DFT results

With DFT-PBEsol, we obtain for the band of the skeletal bend at CH bonded to two C and Hf (the lower in wavenumber of 2 such; 4 modes per cell) at the reacting site before the step O-Hf(C5H5)2Cl* + H2O → O-Hf(C5H5)2(OH)* + HCl (earlier: HfCp2Cl2 binds at O-H and loses Cl as HCl) on α-cristobalite SiO<sub>2</sub>(101) with a single-silanol density of 4.9 nm⁻² (supercell cross-section 1.6 nm²) (remark: not checked against measurements; rough, from few k-points) a per-cell infrared absorption intensity summed over x and y in the surface plane of 16 km/mol.